First-principles data

r2SCAN+rVV10 predicts that ULiRbS3 (Cmcm) has a largest on-site spin moment (sphere-integrated) of 1.90 Bohr magnetons and an energy of the lowest competing magnetic order relative to the lowest altermagnetic order of -16 meV per magnetic atom. r2SCAN predicts that AcAgHg (P-6m2) has an ε′(633 nm) of -14 and an ε_2 at 633 nm of 13. r2SCAN predicts that Rh2Ca6N (P2_1/c) has a minimum calcium–nitrogen bond distance d_min of 2.38 angstrom and a minimum calcium–rhodium bond distance d_min of 2.82 angstrom. r2SCAN gives Ni2YLaSi4 (Amm2) a modulus of rigidity (G) of 72.4 GPa, an elastic modulus (E) of 181 GPa, a Poisson ratio (ν) of 0.25, a ρ of 5.56 g/cm3, a K of 121 GPa and a universal anisotropy index A^U of 0.21.